Computed values

trigonal ordered Ga2.5Al0.5N2As [P3m1], applied [0001]–[1-100] shear of +0.75% by DFT (PBEsol) -> strain energy Es 0.097 meV atom⁻¹, stress in shear 0.300 GPa